Computed values

* (11-20) In5N3P2 surface (R3m), film 7.5 angstroms in thickness: r2SCAN+D3(BJ)-ATM calculated VBM–CBM gap 0.77 eV
* Sc2Ga3Al3N8 (Pm), neutral vacancy on the N sublattice (VN) (next to 1 Al and 3 Sc), 32 atoms per supercell, pure elements as reference: HSE (remark: doubtful: it includes the strain energy of another functional's geometry) defect formation enthalpy ΔH_f 4.64 eV
* (010) In4GaP4As surface (Imm2), film 6.2 angstroms in thickness: AM05 IP 4.92 eV
* Ti2Sn3S6Se4 (C2/m): rVV10 lowest Γ-point phonon frequency excluding acoustic modes (imaginary reported as negative) 32.08 1/cm
* Mg3ZnHgSTe4 (Cm): HSE formation energy from the elements -0.81 eV/atom
* NiCu15 (P-6m2), neutral Cu vacancy (site 2 of 5), 48-atom cell, Cu-rich: optB88-vdW (remark: doubtful: it includes the strain energy of another functional's geometry) defect formation enthalpy ΔH_f 1.14 eV
* Sc2CuSe4 (I4_1/amd), Cl-on-Se substitution (ClSe), substituted fraction x = 1/16: HSE near-Fermi-level density of states (DOS, window half-width ≈ 0.4 eV) 0.334 states/eV per atom
* NbW2S3Te3 (Cm): optB86b-vdW near-Fermi-level density of states (DOS, window half-width ≈ 0.2 eV) 0.398 states/eV per atom
* Ti4Cu9Ag3 (Pm-3m): r²SCAN formation energy from the elements 0.00 eV/atom
* CoNi5S8 (I-4m2), neutral S interstitial (S_i), 28-atom simulation cell: r²SCAN near-Fermi-level density of states (DOS, window half-width ≈ 0.4 eV) 0.543 states/eV per atom
* (110) W3Mo2Ge2Si8 surface (C2/m), film 7.8 angstroms in thickness: OFR2 (remark: doubtful: it includes the strain energy of another functional's geometry) γ_surf 2.39 J m⁻²
* (110) nickel monoboride surface (Pnma), film 7.8 angstroms in thickness: GGA-PBEsol WF 5.34 eV
* Sn2Ge3C (P3m1), B-on-C substitution (BC), substituted fraction x = 1/4: r²SCAN near-Fermi-level density of states (DOS, window half-width ≈ 0.4 eV) 0.115 states/eV per atom
* zinc-blende ScN (F-43m): DFT-LDA Voigt–Reuss–Hill shear modulus 45.82 GPa, VRH Young's modulus 125.4 GPa, single-crystal elastic constant C11 189.8 GPa, single-crystal elastic constant C12 143.7 GPa, single-crystal elastic constant C44 72.32 GPa, ν_VRH 0.369
* MgHgTe2 (P3m1), (11-20) surface, 4.6 Å film: HSE calculated smallest valence-to-conduction band gap at the same k-point 2.923 eV
* monoclinic lanthanum orthotantalate, Sn-on-Ta substitution (SnTa), 12.5% Sn-doped: r²SCAN total spin magnetic moment of the cell 1 μ_B, largest atomic spin magnetic moment 0.480 μ_B
* (100) LaRhPdGa2 surface (P4/nmm), film 6.5 angstroms in thickness: r²SCAN average nearest-neighbor distance 2.570 Å, slab thickness between the outermost nuclei 4.896 Å, minimum interatomic distance 2.406 Å
* Sn2GeSi3N8 (R3m), neutral vacancy on the Sn sublattice (VSn) (4-fold site), 28-atom simulation cell: GGA-PBEsol total spin magnetic moment of the cell 2.047 μ_B, largest atomic spin magnetic moment 0.538 μ_B
* Ba4Ru3O10 (Cmce), Bi-on-Ru substitution (BiRu) (site 1 of 2), substituted fraction x = 1/6: WC near-Fermi-level density of states (DOS, window half-width ≈ 0.4 eV) 0.421 states/eV per atom, spin polarization near E_F -21.17 %, total spin magnetic moment of the cell 7.919 μ_B, largest atomic spin magnetic moment 1.448 μ_B
* Ru2Al3 (I4/mmm), In-on-Ru substitution (InRu), substituted fraction x = 1/10: rVV10 (remark: doubtful: it includes the strain energy of another functional's geometry) substitutional energy 2.68 eV
* SrFeGa4 (Pmma), Si-on-Ga substitution (SiGa) (4-fold site), substituted fraction x = 1/16: PET-OMat-S (machine-learned potential) (remark: doubtful: a label or description may not fit the structure that was computed) substitutional energy -0.16 eV
* Mg2Cd3ZnTe6 (Cm), neutral antisite Zn on the Mg sublattice (ZnMg) (site 2 of 2), 36 atoms per supercell, pure elements as reference: optB86b-vdW (remark: doubtful: it includes the strain energy of another functional's geometry) defect formation enthalpy ΔH_f 1.01 eV
* (110) Sr3Mg2 surface (P4/mmm), film 11.8 angstroms in thickness: HISS (remark: doubtful: it includes the strain energy of another functional's geometry) γ_surf 0.45 J m⁻²
* CoNi2Cu (P4/mmm), (110) surface, 3.5 Å film: HSE (remark: doubtful: the cells may be in different spin or electronic states, so their differences needn't come from the stated change) near-Fermi-level density of states (DOS, window half-width ≈ 0.2 eV) 0.117 states/eV per atom, spin polarization near E_F 66.09 %, largest atomic spin magnetic moment 2.273 μ_B
* cadmium gallium oxide (P-42m), neutral H interstitial defect (H_i), 28 atoms per supercell, pure elements as reference: WC (remark: doubtful: it includes the strain energy of another functional's geometry) defect formation enthalpy ΔH_f -0.10 eV
* Sc4RuRh2Sn (R-3m): DFT-LDA near-Fermi-level density of states (DOS, window half-width ≈ 0.4 eV) 0.520 states/eV per atom
* GaAl5 (P-3m1): HLE17 near-Fermi-level density of states (DOS, window half-width ≈ 0.2 eV) 0.390 states/eV per atom
* (100) Hf5CN4 surface (C2/m), film 9.2 angstroms in thickness: GGA-PBEsol γ_surf 2.84 J m⁻²
* HgZn2S3 (Fdd2): MACE-MPA-0+D3(BJ) (machine-learned potential) formation energy from the elements -0.64 eV/atom
* SrTl (Pm-3m), (110) surface, 8.5 Å film: r²SCAN near-Fermi-level density of states (DOS, window half-width ≈ 0.2 eV) 0.796 states/eV per atom
* titanium disulphide (I4_1/amd), Ga-on-Ti substitution (GaTi), substituted fraction x = 1/8: GGA-PBEsol calculated gap between the highest occupied and lowest unoccupied levels 0.000 eV
* (001) Pd6NiIn5 surface (Immm), film 19.4 angstroms in thickness: HSE (remark: doubtful: it includes the strain energy of another functional's geometry) γ_surf 0.85 J m⁻²